First-principles data

* SrCaTiO4 (Aem2): DFT-r2SCAN computed bandgap energy 2.50 eV
* RbInH2 (Pnma): DFT-HSE06 computed bandgap energy 2.00 eV
* Zr3O5Se (Pmmn): DFT-HSE06 computed bandgap energy 2.56 eV
* Co6PtGe (Pmm2): DFT-PBE computed bandgap energy 0.00 eV
* alpha-osmium tetraphosphide: DFT-HSE06 computed bandgap energy 1.26 eV; vs experiment: band gap 0.4 eV (r, CdP4 type, powder, 300 to 500 K, thermal gap, twice the resistivity activation energy, resistivity vs temperature)
* CeSmAl2O6 (Pmc2_1): DFT-PBE (remark: 4f levels left out) computed bandgap energy 0.08 eV
* Cs2SiI6 (Fm-3m): DFT-HSE06 computed bandgap energy 0.81 eV
* NaPbSb (P6_3mc): DFT-r2SCAN computed bandgap energy 0.10 eV
* calcium magnesium tungstate (Ca2MgWO6) (R3): DFT-r2SCAN computed bandgap energy 3.83 eV
* HfRuTe (F-43m), no spin: DFT-PBE computed bandgap energy 0.00 eV
* CsSbBr6 (F-43m): DFT-HSE06 computed bandgap energy 1.46 eV
* rock salt nickel monoxide: r2SCAN+U+rVV10 computed bandgap energy 3.45 eV; vs experiment: band gap 3.7 eV (rock salt)
* MgZn2-type LuOs2: DFT (LDA) computed bandgap energy 0.00 eV; vs experiment: band gap 0 eV (a metal, no gap)
* Mg2ScO2(BO3) (Cm): DFT-HSE06 computed bandgap energy 5.29 eV
* CuMnF4 (P2_1/c): DFT-HSE06 computed bandgap energy 3.12 eV
* NHCl4 (P-1): HSE06+D3 computed bandgap energy 3.92 eV